DFT results

crystal & symmetry & case & method & calculated E$_{gap}$ [eV] \\
\hline
As$_2$PtRb$_4$ & C2/m, No. 12 & - & WC & 0.0 \\
Hf$_2$S$_2$SeTaTe$_5$Ti & Pm, No. 6 & - & HSE06+D3(BJ) & 0.0 \\
Al$_5$Ni$_3$Ru$_2$ & Cmmm, No. 65 & (100) face, 8.1 Å film & HSE06 & 0.0 \\
Bi$_3$PS$_4$Y$_4$ & I$\bar{4}$2m, No. 121 & - & SG4 & 0.0 \\